First-principles data

compound	system	method	remark	opening enlargement, mean lateral displacement of the nearest S atoms away from the guest [Å]	maximal single-atom displacement in the host sheet [Å]	sheet distortion energy ΔE_dist [eV]	total magnetization [μ_B]
one Ne atom on free-standing monolayer 1H-WS2 with a vacancy of one W and three of its S neighbours (cut from the upper face)	at the transition state for passing through	r2SCAN+rVV10	the defect has reconstructed, with an atom moved to another site	0.43	1.08	1.56	0.00